Formula	Space group	System	Theory	Remark	Result
Sc3Sb2Te	-	slab cut parallel to the (010) plane, slab thickness ca. 12 Å, Miller indices {110} referred to the underlying cubic lattice	HSE03	doubtful	workfunction 3.99 eV
Ga3B5N4As4	Cm	neutral gallium on the arsenic site (site 3 of 4), supercell size: 32 atoms	HSE06	-	electronic density of states near the Fermi level (within about 0.4 eV) 0.069 states/eV per atom
ordered Cu2Zn0.5Cd0.5GeSSe3	Cm	-	MACE-MPA-0+D3(BJ) (machine-learned potential)	-	cell volume per atom 21.4 Å³ per atom
Ti2NbCN2 (100) surface	I4mm	film thickness 6.1 Å	GGA-PBEsol	-	calculated band-gap energy 0.00 eV
SrLaCo (100) surface	Cmcm	film thickness 5.9 Å	GGA-PBEsol	doubtful: a label or description may not fit the structure that was computed	nearest-neighbor distance averaged over all atoms 2.677 Å; film thickness measured between the outermost atomic centers 7.167 Å; minimum interatomic distance 2.148 Å
ordered SrSi0.5Ge0.5S3	Fm-3m	-	GGA-PBEsol	doubtful: the cell and its end members may not have kept one structure	E_mix (ref. SrSiS3 and SrGeS3, both Pm-3m) -12.10 meV/atom
PtGaGe	F-43m	(110) surface, 8.4 Å film	HSE06	doubtful	electronic density of states near the Fermi level (within about 0.2 eV) 0.434 states/eV per atom
ordered Sn0.2Ge0.6Si0.2	R3m	phosphorus incorporated on the tin sublattice (site 1 of 2), 1-in-6 replacement	HSEsol	-	electronic density of states near the Fermi level (within about 0.4 eV) 0.147 states/eV per atom
Hf6C3N2O (100) surface	C2/m	film thickness 20.5 Å	LDA	doubtful: it includes the strain energy of another functional's geometry	γ_surf 2.31 J/m²
SnSi6CGe6	P1	neutral vacancy on the germanium sublattice (site 6 of 6), vs. pure elements, 28 atoms/cell	GGA-PBEsol	doubtful: it relaxed to a cell whose proportions differ from the given one's by over 8%	ΔEf 1.32 eV
HfPd2Cu (100) surface	I4/mmm	film thickness 7.9 Å	r2SCAN+SOC	-	electronic density of states near the Fermi level (within about 0.2 eV) 0.820 states/eV per atom
GdCoSi3	I4mm	(100) surface, 8.1 Å film	HSE06	-	workfunction 4.08 eV
YPd4Au3	Pmma	Cd substituting for Pd (site 1 of 2), 1 in 16	GGA-PBEsol	-	energy of substitution 0.07 eV
Ag2CuAl2 (10-11) surface	R-3m	film thickness 9.9 Å	LDA	-	workfunction 4.23 eV
FrNaH2	P4/nmm	neutral Na vacancy, 32-atom cell	AM05	doubtful: the moment doesn't fit the electron count, so bands are partly filled on this k-mesh	total magnetic moment per cell 0.656 μB; highest spin magnetic moment among all atomic sites 0.026 μB
Rb2Co2NiS4	Fmmm	neutral Ni-on-Co antisite, 36-atom cell	GGA-PBEsol	-	total magnetic moment per cell 7 μB; highest spin magnetic moment among all atomic sites 0.902 μB